First-principles data

Task: estimate the r2SCAN+rVV10 result for the Sc(10-10)/WS2 monolayer junction.
Answer: unrelaxed work of separation 1.798 J/m², spacing 1.883 Å, work function of the contact 3.704 eV and change of vacuum level on adding the sheet 0.847 eV

Q: What does r2SCAN+rVV10 give for the Bi(01-12)/WSSe monolayer (Se side down) junction?
A: The unrelaxed work of separation is 0.336 J/m², the work function of the contact is 4.207 eV and the change of vacuum level on adding the sheet is 0.726 eV.